Simulation summary

Compound  Symmetry  Case  Method  Remark  Result
TiIr2Ga  I4/mmm, tetragonal  (100) surface, 8.1 Å film  hybrid DFT (HSE06)  doubtful  density of states within about 0.2 eV of the Fermi level 0.472 states/eV per atom
Sc2Ag2C  -  (11-20) thin film, about 10 Å thick (on the ordered crystal's own axes), with Lu for the outermost Sc  DFT (PBEsol)  -  density of states within about 0.2 eV of the Fermi level 0.481 states/eV per atom
Ag2GaAl6  C2/m  (100) surface, 8.5 Å film  WC  -  density of states within about 0.2 eV of the Fermi level 0.389 states/eV per atom
ordered Ba0.5Sr0.5ZnSn  P-3m1, trigonal  (11-20) surface, 9.2 Å film  DFT (PBEsol)  -  density of states within about 0.2 eV of the Fermi level 0.227 states/eV per atom
CoNi3Cu2  P3m1  -  BEEF-vdW  -  density of states within about 0.2 eV of the Fermi level 0.969 states/eV per atom; spin polarisation near the Fermi level -63.85 %; largest spin moment on one atom 1.718 μB
MnCo4Ge6  I-42m  (001) surface, 12.8 Å film  DFT (r2SCAN)  -  density of states within about 0.2 eV of the Fermi level 0.352 states/eV per atom; spin polarisation near the Fermi level -6.37 %; largest spin moment on one atom 4.257 μB
beta-TcCl3  -  -  TASK  -  density of states within about 0.2 eV of the Fermi level 0.857 states/eV per atom
Sr3PtGa3Ge2  P-62m, hexagonal  (10-10) surface, 6.2 Å film  DFT (PBEsol)  -  density of states within about 0.2 eV of the Fermi level 0.993 states/eV per atom
Mg2Zn3Al2  C2/m, monoclinic  -  DFT (r2SCAN)  -  density of states within about 0.2 eV of the Fermi level 0.288 states/eV per atom
ordered Nb2BSn0.5Ge0.5  P-6m2, hexagonal  (11-20) surface, 8.2 Å film  hybrid DFT (HSE06)  -  density of states within about 0.2 eV of the Fermi level 0.328 states/eV per atom
CuIn  P6/mmm, hexagonal  -  TM  -  density of states within about 0.2 eV of the Fermi level 0.340 states/eV per atom
Sr2IrO3  Immm, orthorhombic  -  HSEsol  -  density of states within about 0.2 eV of the Fermi level 0.221 states/eV per atom
Ta3Ag2  I4/mmm, tetragonal  -  r2SCAN-L  -  density of states within about 0.2 eV of the Fermi level 0.597 states/eV per atom
AgCu2Sn4  -  (10-11) film, about 7 Å thick (on the ordered crystal's own axes)  DFT (PBEsol)  -  density of states within about 0.2 eV of the Fermi level 0.405 states/eV per atom
La6In2Sb  P-62m, hexagonal  (10-10) surface, 15.1 Å film  DFT (r2SCAN)  -  density of states within about 0.2 eV of the Fermi level 1.431 states/eV per atom
Pb2FeBiO6  C2/m  -  DFT (PBEsol)  not the ground state  density of states within about 0.2 eV of the Fermi level 0.140 states/eV per atom; spin polarisation near the Fermi level -12.52 %; largest spin moment on one atom 2.164 μB
Mn3N  P-6m2, hexagonal  -  DFT (PBEsol)  -  density of states within about 0.2 eV of the Fermi level 0.666 states/eV per atom; mean Fermi velocity 3.415 10⁵ m/s
BaNiSnGe2  I4mm, tetragonal  (100) surface, 9.1 Å film  hybrid DFT (HSE06)  doubtful  density of states within about 0.2 eV of the Fermi level 0.316 states/eV per atom
Pd8Cu  I4/mmm, tetragonal  -  OFR2  -  density of states within about 0.2 eV of the Fermi level 1.637 states/eV per atom
HfTiAuN  Cmcm, orthorhombic  (001) surface, 4.3 Å film  TM  -  density of states within about 0.2 eV of the Fermi level 0.850 states/eV per atom
LaRhPdSi2  I-4m2, tetragonal  -  hybrid DFT (HSE06)  -  density of states within about 0.2 eV of the Fermi level 0.565 states/eV per atom
Rb2NbCl6  Fm-3m, cubic  (111) surface, 23.0 Å film  r2SCAN+SOC  -  density of states within about 0.2 eV of the Fermi level 1.148 states/eV per atom
TiTaFeCo  F-43m, cubic  -  PBEsol+SOC  -  density of states within about 0.2 eV of the Fermi level 0.848 states/eV per atom; largest spin moment on one atom 1.048 μB; largest orbital moment on one atom, in size 0.061 μB
YPtPdIn  -  (110) film, about 12 Å thick  DFT (r2SCAN)  -  density of states within about 0.2 eV of the Fermi level 0.500 states/eV per atom